{"compound": "rock-salt thorium monocarbide", "method": "r²SCAN", "volume per atom [Å³/atom]": 19.3}
{"compound": "Mo₃N₂", "space_group": "C2/m", "method": "HSE06", "calculated bandgap energy [eV]": 0.00}
{"compound": "PON", "space_group": "Cc", "system": "(010) surface", "method": "r²SCAN+rVV10", "ionisation energy [eV]": 8.66}
{"compound": "CaTi2SnO6", "space_group": "Amm2", "method": "the Wannier-Mott model (on r²SCAN's masses and permittivity)", "exciton binding energy Eb (Wannier–Mott model) [eV]": 0.316, "exciton Bohr radius (Wannier-Mott model) [angstrom]": 4.4}
{"compound": "TiCrLaCaO₆", "space_group": "Cm", "method": "r²SCAN", "calculated bandgap energy [eV]": 1.84}
{"compound": "hexagonal BTO", "space_group": "P6₃/mmc", "method": "r²SCAN", "ion-clamped dielectric constant (r²SCAN)": 5.45, "experiment": "BaTiO3 (P4mm): electronic permittivity = 5.8 (from n squared)"}
{"compound": "Ca4Ta6O19", "space_group": "I23", "method": "G0W0@r²SCAN", "calculated minimum direct G0W0 band gap without excitonic effects [eV]": 4.78}
{"compound": "MgSb₄Te₇", "space_group": "P3̄m1", "method": "r²SCAN's bands fitted to HSE06's (with spin-orbit coupling)", "band gap used in the calculation (HSE06 with spin-orbit coupling) [eV]": 0.05}
{"compound": "ZnSrOSe", "space_group": "P6₃mc", "system": "(213̄0)-oriented surface", "method": "r²SCAN+rVV10", "surface energy γ [J/m2]": 0.77}
{"compound": "GaZn₂NaTe₄", "space_group": "I4̄2m", "method": "r²SCAN", "r2SCAN Boltzmann-transport lattice thermal conductivity κl along the best-conducting direction at 300 K [W/m·K]": 2.24}
{"compound": "Mg₃Se₂S", "space_group": "Cc", "method": "strained cells' stresses (r²SCAN)", "longitudinal elastic modulus (AMSET input) [GPa]": 78}
{"compound": "lithium tellurate", "space_group": "P2₁/c", "method": "HSE06", "calculated bandgap energy [eV]": 4.26}
{"compound": "OsPa₂", "space_group": "I4/mcm", "system": "(3 3 2)-oriented surface", "method": "r²SCAN+rVV10", "surface energy γ [J/m2]": 1.95}
{"compound": "FeSmSrO₄", "space_group": "I4mm", "system": "(1 1 0)-oriented surface", "method": "r²SCAN", "remark": "4f levels left out", "ionisation energy [eV]": 4.88}
{"compound": "MoHfO₄", "space_group": "C2/m", "method": "PBEsol", "shear modulus G [GPa]": 93, "modulus of elasticity [GPa]": 235}
{"compound": "Zn₂Fe₆C", "space_group": "P4/mmm", "method": "r²SCAN", "max. atomic moment [μB]": 2.85, "saturation magnetization [T]": 1.67, "magnitude of the spin polarisation P at the Fermi energy [%]": 40, "min(E_non-FM) − EFM [meV per magnetic atom]": 40}